A missing Si atom in zirconium orthosilicate (ZrSiO₄) (No. 141) (charge -3, spin 1/2, about Cs symmetry, nucleus: O with 2 Zr at 2.06 to 2.15 Å and 1 O at 2.23 Å, with the most spin) was studied in HSE06 (remark: this charge is never the stable one), where its net p spin on the atom (in its PAW sphere) equals 0.711 electrons.
Within HSE06, Cu on Hf's site in HfZrO4 (Pc) (polar orthorhombic phase, Hf and Zr in alternate (001) planes, charge -2, spin 1/2, about C1 symmetry, nucleus: O with 1 Cu at 2.11 Å, 2 Zr at 2.13 to 2.23 Å and 1 Hf at 2.21 Å, 2.11 Å from the atom with the most spin) is found to have a net p spin on the atom (in its PAW sphere) of 0.037 electrons.
Within HSE06, a Sn-on-Si substitution in α-quartz silicon dioxide (charge -1, spin 1/2, about C1 symmetry, nucleus: O with 2 Si at 1.60 to 1.64 Å, 3.31 Å from the atom with the most spin) (remark: a lower, rearranged state exists) is found to have a net p spin on the atom (in its PAW sphere) of 0.005 electrons.
A Fe-on-Ti substitution in anatase (titania) (charge +1, spin 3/2, about D2d symmetry, nucleus: O with 1 Fe at 1.85 Å and 2 Ti at 1.98 Å, 1.85 Å from the atom with the most spin, mean of 2 alike) was studied in HSE06 (remark: a lower, rearranged state exists), where its net p spin on the atom (in its PAW sphere) equals 0.004 electrons.
Fe on Ga's site next to interstitial H in wurtzite GaN (P63mc) (charge +1, spin 5/2, about C3v symmetry, nucleus: N with 1 H at 1.01 Å and 3 Ga at 1.95 Å, 3.06 Å from the atom with the most spin) was studied in HSE06, where its net p spin on the atom (in its PAW sphere) equals 0.020 electrons.
Within HSE06, the vacancy-Cl pair (v_Al–Cl_O) in alpha-aluminium oxide (charge -1, spin 1/2, about C1 symmetry, nucleus: O with 3 Al at 1.88 to 1.95 Å, with the most spin) is found to have a net p spin on the atom (in its PAW sphere) of 0.639 electrons.
The N-Li pair (N_O–Li_Zn) in indium gallium zinc oxide (InGaZnO₄) (No. 10) (Ga and Zn ordered in rows, charge +1, spin 1/2, on the O site with 2 Ga and 2 Zn at a mean 2.03 Å, about C1 symmetry, nucleus: N with 1 O at 1.35 Å and 2 Ga at 1.90 to 2.10 Å, part of the defect and with the most spin) was studied in HSE06 (remark: this charge is never the stable one), where its net p spin on the atom (in its PAW sphere) equals 0.348 electrons.
Within HSE06, La on Zr's site in monoclinic ZrO2 (P21/c) (charge 0, spin 1/2, about C1 symmetry, nucleus: O with 2 Zr at 2.05 to 2.12 Å, 1 O at 2.10 Å and 1 La at 2.37 Å, with the most spin) (remark: a lower, rearranged state exists) is found to have a net p spin on the atom (in its PAW sphere) of 0.426 electrons.